{"compound": "Al3As3B2P2", "space_group": "R3m", "system": "(11-20)-oriented surface, 5.6-Å-thick slab", "method": "PBEsol", "remark": "doubtful: it includes the strain energy of another functional's geometry", "surface energy [J/m²]": 0.87}
{"compound": "bcc Fe", "space_group": "Im-3m", "system": "(001) surface, 7.1 Å film", "method": "PET-OMat-S (machine-learned potential)", "surface energy [J/m²]": 2.67, "measured": "Fe (Im-3m): mean surface energy = 2.1 J/m² (generally measured just below the melting point)"}
{"compound": "cadmium(II) telluride (CdTe)", "system": "(110)-oriented surface, 11.7-Å-thick slab", "method": "PET-OMat-S+D3(BJ) (machine-learned potential)", "surface energy [J/m²]": 0.36}
{"compound": "MnCo", "space_group": "P-6m2", "system": "(11-20) surface, 4.9 Å film", "method": "r2SCAN", "remark": "doubtful: it includes the strain energy of another functional's geometry", "surface energy [J/m²]": 1.45}
{"compound": "AuSbTe2", "space_group": "R3m", "system": "(11-20)-oriented surface, 8.3-Å-thick slab", "method": "PBE", "surface energy [J/m²]": 0.27}
{"compound": "AlHf", "space_group": "P-6m2", "system": "(11-20)-oriented surface, 6.1-Å-thick slab", "method": "PBE", "surface energy [J/m²]": 1.40}
{"compound": "BCoNi", "space_group": "Fmmm", "system": "(110)-oriented surface, 7.1-Å-thick slab", "method": "PBEsol", "surface energy [J/m²]": 2.94}
{"compound": "CoCuNi", "space_group": "Imm2", "system": "(110)-oriented surface, 10.1-Å-thick slab", "method": "revPBE", "remark": "doubtful: it includes the strain energy of another functional's geometry", "surface energy [J/m²]": 1.49}
{"compound": "Pd2Pt", "space_group": "I4/mmm", "system": "(001)-oriented surface, 17.8-Å-thick slab", "method": "PW91", "remark": "doubtful: it includes the strain energy of another functional's geometry", "surface energy [J/m²]": 1.54}
{"compound": "ordered YSc0.5Ga0.5N2", "space_group": "R3m", "system": "(11-20)-oriented surface, 4.9-Å-thick slab", "method": "PBE", "remark": "doubtful: it includes the strain energy of another functional's geometry", "surface energy [J/m²]": 2.13}
{"compound": "Ga2NAs", "space_group": "R3m", "system": "(11-20) surface, 5.4 Å film", "method": "PBEsol", "surface energy [J/m²]": 0.53}
{"compound": "LaPtGe", "space_group": "I41md", "system": "(110) surface, 4.6 Å film", "method": "SevenNet-l3i5 (machine-learned potential)", "surface energy [J/m²]": 0.89}
{"compound": "elemental silicon-II", "system": "(110)-oriented surface, 8.5-Å-thick slab", "method": "SCC-DFTB (tight binding)", "surface energy [J/m²]": 1.03, "measured": "Si (Fd-3m): surface energy = 1.81 J/m² (single crystal, (110) face, double cantilever beam)"}
{"compound": "GeSiO4", "space_group": "P-421m", "system": "(001) surface, 11.1 Å film", "method": "optB88-vdW", "remark": "doubtful: it includes the strain energy of another functional's geometry", "surface energy [J/m²]": 2.48}
{"compound": "epsilon-Au3In", "system": "(100)-oriented surface, 9.4-Å-thick slab", "method": "PW91", "remark": "doubtful: it includes the strain energy of another functional's geometry", "surface energy [J/m²]": 0.47}
{"compound": "α-elemental chromium", "system": "(110)-oriented surface, 10.0-Å-thick slab", "method": "ADP (force field)", "surface energy [J/m²]": 2.20, "measured": "Cr (bcc, Im-3m): mean surface energy = 2.32 J/m² (value for 0 K)"}
{"compound": "ordered Hf1.5Ti0.5CN", "space_group": "P4mm", "system": "(110)-oriented surface, 6.8-Å-thick slab", "method": "PBE", "surface energy [J/m²]": 1.46}
{"compound": "AgAuIn", "space_group": "R3m", "system": "(11-20)-oriented surface, 6.2-Å-thick slab", "method": "PBEsol", "surface energy [J/m²]": 0.66}
{"compound": "BAlN2", "space_group": "Pmn21", "system": "(010) surface, 10.1 Å film", "method": "RPBE", "remark": "doubtful: it includes the strain energy of another functional's geometry", "surface energy [J/m²]": 5.06}
{"compound": "calcium manganese oxide (CaMnO3)", "space_group": "Pnma", "system": "(100)-oriented surface, 5.3-Å-thick slab", "method": "SevenNet-0 (machine-learned potential)", "remark": "not the ground state", "surface energy [J/m²]": 0.87}
{"compound": "Ag2BaSe4Sn", "space_group": "I222", "system": "(010)-oriented surface, 11.1-Å-thick slab", "method": "PBEsol", "surface energy [J/m²]": 0.24}
{"compound": "CuS2Sc", "space_group": "P3m1", "system": "(11-20)-oriented surface, 9.4-Å-thick slab", "method": "SevenNet-0+D3(BJ) (machine-learned potential)", "surface energy [J/m²]": 1.03}
{"compound": "ordered InSb0.5As0.5", "space_group": "Cm", "system": "(010)-oriented surface, 20.1-Å-thick slab", "method": "PET-MAD-S 1.6 (machine-learned potential)", "surface energy [J/m²]": 0.49}
{"compound": "K2GeF6", "space_group": "P-3m1", "system": "(10-10) surface, 19.5 Å film", "method": "PET-MAD-S 1.6 (machine-learned potential)", "surface energy [J/m²]": 0.27}
{"compound": "ZnHgSeTe", "space_group": "R3m", "system": "(11-20) surface, 4.3 Å film", "method": "PBEsol+D3", "remark": "doubtful: it includes the strain energy of another functional's geometry", "surface energy [J/m²]": 0.35}
{"compound": "α-zirconium", "system": "(10-11)-oriented surface, 14.8-Å-thick slab", "method": "MEAM (force field)", "surface energy [J/m²]": 2.41, "measured": "Zr (α (hcp), P63/mmc): mean surface energy = 1.9 J/m²"}
{"compound": "pyrite-type PtSb2", "space_group": "Pa-3", "system": "(001) surface, 9.8 Å film", "method": "PBE", "surface energy [J/m²]": 0.69}
{"compound": "orthorhombic zinc germanium dinitride", "system": "(100)-oriented surface, 10.9-Å-thick slab", "method": "MACE-MPA-0+D3(BJ) (machine-learned potential)", "surface energy [J/m²]": 1.90}
{"compound": "zinc metatitanate (ZnTiO3)", "space_group": "Pna21", "system": "(010)-oriented surface, 5.1-Å-thick slab", "method": "MACE-MPA-0 (machine-learned potential)", "surface energy [J/m²]": 0.93}
{"compound": "platinum dialuminide (PtAl2)", "space_group": "I4/mcm", "system": "(100)-oriented surface, 6.1-Å-thick slab", "method": "MEAM (force field)", "surface energy [J/m²]": 0.88}
{"compound": "Ag3Pd", "space_group": "I4/mmm", "system": "(100)-oriented surface, 8.2-Å-thick slab", "method": "PBEsol", "remark": "doubtful: it includes the strain energy of another functional's geometry", "surface energy [J/m²]": 1.27}
{"compound": "L10 FePd", "space_group": "P4/mmm", "system": "(110) surface, 11.5 Å film", "method": "PBE", "surface energy [J/m²]": 1.79}